DFT results

Compound & Theory & Remark & Result \\
\hline
a-Ga₁₁Ge₄₀Se₄₉ & r2SCAN+rVV10 & a learned potential made the glass & mean Born charge (Ga) 2.60 e; mean Born charge (Ge) 1.76 e; mean Born charge (Se) -2.06 e \\
amorphous In35Si30Sn18Ga17 oxide & r2SCAN with HSE06's shift & a learned potential made the glass & computed Tauc gap 3.237 eV; refractive index at 633 nm 1.847 \\
a-In₆S₂₇Se₆₇ & r2SCAN+rVV10 & a learned potential made the glass; this method failed its lab check; its conductivities tend to be low & Allen-Feldman thermal conductivity at 300 K 0.131 W/(m K); thermal diffusivity at 300 K 0.100 mm²/s \\
a-Hf₀.₇₇Al₀.₁₅Zr₀.₀₈OxNy (N/(N+O) = 0.42) & r2SCAN+rVV10 & a learned potential made the glass & Cahill-Pohl minimum thermal conductivity at 300 K 0.96 W/(m K); Cahill-Pohl minimum thermal conductivity at high temperature 1.1 W/(m K); longitudinal speed of sound 5.13 km/s; transverse speed of sound 2.62 km/s \\
amorphous Zr41Si26Al23Hf10 oxide & r2SCAN with HSE06's shift & a learned potential made the glass & computed Tauc gap 5.471 eV; refractive index at 633 nm 1.898 \\
Co₁₂Fe₇₈Zr₁₀ metallic glass & DFT (r2SCAN) & a learned potential made the glass; some cells are partly ordered; this method failed its lab check & vibrational thermal conductivity at 300 K 0.84 W/(m K) \\
a-Ta₀.₅₂Ti₀.₄₈O₂.₂₆ & r2SCAN+rVV10 & a learned potential made the glass & electronic dielectric constant 4.78; static dielectric constant 24.3 \\
amorphous Si86Ti14 oxide & r2SCAN with HSE06's shift & a learned potential made the glass & computed Tauc gap 5.187 eV; refractive index at 633 nm 1.547 \\
a-Hf₀.₇₅Sr₀.₁₉Al₀.₀₆OxNy (N/(N+O) = 0.28) & r2SCAN+rVV10 & a learned potential made the glass & electronic dielectric constant 4.67; static dielectric constant 19.4 \\
a-Si₀.₃₉La₀.₃₁Zr₀.₃O₁.₈₄₅ & r2SCAN+rVV10 & a learned potential made the glass; this method failed its lab check; its conductivities tend to be low & Allen-Feldman thermal conductivity (600 K) 0.792 W/(m K) \\
B₁₃Fe₇₇Mo₁₀ metallic glass & DFT (r2SCAN) & a learned potential made the glass & density 7.80 g/cm³ \\
a-Ge₁₁Se₆₆Te₂₃ & r2SCAN+rVV10 & a learned potential made the glass; this method failed its lab check; its conductivities tend to be low & Allen-Feldman thermal conductivity (600 K) 0.128 W/(m K) \\
a-Hf₀.₅₉Sc₀.₁₇Zr₀.₁₅Si₀.₀₉O₁.₉₁₅ & r2SCAN+rVV10 & a learned potential made the glass & harmonic heat capacity (100 K) 0.135 J/(g K); harmonic heat capacity (150 K) 0.207 J/(g K); harmonic heat capacity (200 K) 0.263 J/(g K); harmonic heat capacity (250 K) 0.306 J/(g K); harmonic heat capacity (300 K) 0.338 J/(g K); harmonic heat capacity (400 K) 0.378 J/(g K) \\
amorphous Ge21P9Se70 & r2SCAN+rVV10 & a learned potential made the glass; this method failed its lab check; its conductivities tend to be low & Allen-Feldman thermal conductivity (600 K) 0.143 W/(m K) \\
a-Si₀.₇₈La₀.₁₆B₀.₀₆OxNy (N/(N+O) = 0.44) & r2SCAN+rVV10 & a learned potential made the glass & density 3.415 g/cm³; Young's modulus 117.887 GPa; mean coordination of the cations 4.361; mean bond length 1.890 Å; formation energy -2.166 eV/atom \\
a-Zr₀.₃₆Ti₀.₃₄Al₀.₃O₁.₈₅ & DFT (r2SCAN) & a learned potential made the glass & static dielectric constant 19.953 \\